With GGA-PBEsol, we obtain for rhombohedral Ge5Si9 in R3m (-4.5% biaxial strain parallel to (0001)) a volume per atom of 19.5 Å3/atom. With GFN1-xTB (tight binding), we obtain for tetragonal Al6P5As in P-4m2 (1 GPa) a volume per atom of 21.2 Å3/atom.